DFT results

compound  symmetry  functional  result
PdSbU  P6$_3$/mmc  DFT (r2SCAN)  m(U) 2.72 Bohr magnetons; m(Sb) -0.05 Bohr magnetons
O$_6$PuSr$_2$U  P2$_1$/c  r2SCAN+U  m(U) 0.98 Bohr magnetons; m(Pu) 4.30 Bohr magnetons
Ba$_2$Ca$_2$Zn  I4/mmm  DFT (r2SCAN)  m(Zn) 0.09 Bohr magnetons
Ag$_2$CeO$_2$Se$_2$U  P4mm  DFT (r2SCAN)  m(Ce) 0.97 Bohr magnetons; m(U) 2.20 Bohr magnetons; m(O) -0.03 Bohr magnetons